First-principles data

Si(100)-(2×1), with one OH and one H on each dimer, and every OH on the same side of the row, after replacing 2.5 OH per nm² by F, removal of one surface atom as SiF(g), 1.18 nm² cell; HSE06//r2SCAN+rVV10 (remark: not checked against measurements; an upper bound); ΔE_rem (minimum over sites found, any ligands supplied by the surface): 6.09 eV
H-covered Al(100) at a coverage of 12.6 H atoms/nm², starting from the clean surface, removal of one surface atom as Al(g), simulation cell with a 1.27 nm² cross-section parallel to the surface; rev-vdW-DF2//r2SCAN+rVV10 (remark: not checked against measurements; an upper bound); ΔE_rem (minimum over sites found, any ligands supplied by the surface): 3.99 eV